- low-density a-InGaZnO₄ (ρ = 4.75 g/cm³), O atom (neighbours In at 2.13 Å (which has 4 O), In at 2.13 Å (5 O), Zn at 2.17 Å (4 O), In at 2.27 Å (5 O); 2.28 Å from the defect) at an O vacancy (charge +2; the missing O was bonded to 3 In and 1 Ga; nearest metals In at 2.4 Å, In at 2.6 Å, Ga at 2.7 Å, In at 3.0 Å and Zn at 3.6 Å): LAK with a full core hole on r2SCAN geometries (remark: such values missed their lab check; a learned potential made the glass; the structure isn't a minimum in HSE06; includes a lasting rearrangement of the glass) O K-edge XANES onset shift (same atom, with defect minus without) -0.33 eV, ΔE_centroid (O K-edge XAS, relative to the same atom without the defect) -0.43 eV